Computed values

AuAl (space group P21/m), +1% uniaxial strain along [001] by r²SCAN+rVV10 -> DOS within ~0.2 eV of E_F 0.220 states/eV per atom
V7Co (space group Pm-3) by PBEsol -> DOS within ~0.2 eV of E_F 1.183 states/eV per atom
Pt2RuAl4 (space group R3m) by HISS (remark: doubtful: the average over energy may be far from the value at the Fermi level itself, and can even change the other way) -> DOS within ~0.2 eV of E_F 0.305 states/eV per atom
monoclinic TaNb3AsP3 (space group Cm, no. 8), under an applied pressure of 20 GPa by PBEsol -> DOS within ~0.2 eV of E_F 0.122 states/eV per atom
hexagonal Sc2Al (space group P63/mmc, no. 194), (10-10) biaxial strain, ε_∥ = +1%, ε_⊥ = 0 by optB88-vdW -> DOS within ~0.2 eV of E_F 1.383 states/eV per atom
tetragonal MoRu4Ge3 (space group I4/mmm, no. 139) by GAM -> DOS within ~0.2 eV of E_F 0.716 states/eV per atom, maximum spin magnetic moment on a single atom 1.139 μ_B
orthorhombic In3As2Sb (space group Immm, no. 71) by HISS -> DOS within ~0.2 eV of E_F 0.418 states/eV per atom
La4Au3Li (space group Pmm2) by r2SCAN -> DOS within ~0.2 eV of E_F 0.846 states/eV per atom